- Pb4Zn4Se2Te3S3 in Pm, on the lattice of Pb4Sn4Se2Te3S3: DFT-PBEsol (remark: doubtful: the result may have an error that comes from the set-up or the analysis) average Zn-site bond length (first coordination sphere) 2.883 Å
- Ir-Zn-In compound Ir4Zn3In3 in P2/m, No. 10: DFT (r2SCAN) average Zn-site bond length (first coordination sphere) 2.831 Å